Computed values

Formula, Symmetry, Case, Method, Result
monoclinic YCuAl₂, "C2/m, no. 12", "neutral vacancy on the Al sublattice, cell size N_atoms = 36", DFT-LDA, density of states within about 0.4 eV of the Fermi level 0.553 states/eV per atom
Zr3Au3Cu2, P-62m, "Sc substituting for Zr, 1 in 9", HSE06 hybrid DFT, density of states within about 0.4 eV of the Fermi level 0.664 states/eV per atom
CaNi3Al2, P6/mmm, -, r2SCAN meta-GGA, density of states within about 0.4 eV of the Fermi level 0.420 states/eV per atom
cubic HoNi₄Au, "F4̄3m, no. 216", -, AM05+U, density of states within about 0.4 eV of the Fermi level 1.209 states/eV per atom; spin polarisation near the Fermi level 7.42 %; largest spin moment on one atom 3.970 μB
tetragonal La₂Ag₄AlCdIn₂, "P4mm, no. 99", -, DFT (PBEsol), density of states within about 0.4 eV of the Fermi level 0.663 states/eV per atom
monoclinic Sr₃Pd₇In₂, "C2/m, no. 12", "neutral vacancy on the In sublattice, cell size N_atoms = 36", HSE06 hybrid DFT, density of states within about 0.4 eV of the Fermi level 0.320 states/eV per atom
tetragonal Ti₂In₅, "P4/mbm, no. 127", "Zr dopant on a Ti site, dopant: Zr, 25%", BLYP, density of states within about 0.4 eV of the Fermi level 0.737 states/eV per atom
tetragonal Ti₂Rh, "I4/mmm, no. 139", "Nb dopant on a Ti site, dopant: Nb, 5.56%", DFT (PBEsol), density of states within about 0.4 eV of the Fermi level 0.623 states/eV per atom
orthorhombic YMnSi, "Pnma, no. 62", "neutral Si on the Mn site, cell size N_atoms = 24", r2SCAN+rVV10, density of states within about 0.4 eV of the Fermi level 0.563 states/eV per atom; spin polarisation near the Fermi level -6.01 %; net spin moment of the cell 3.243 μB; largest spin moment on one atom 3.758 μB
In2TiZnN, P4/mmm, -, DFT-LDA, density of states within about 0.4 eV of the Fermi level 0.730 states/eV per atom
monoclinic BaPtP₂, "P2/m, no. 10", -, HSE06 hybrid DFT, density of states within about 0.4 eV of the Fermi level 0.067 states/eV per atom
hexagonal Hf₄SnC₂Bi, "P6̄m2, no. 187", "neutral Bi on the Sn site, cell size N_atoms = 32", HISS, density of states within about 0.4 eV of the Fermi level 0.329 states/eV per atom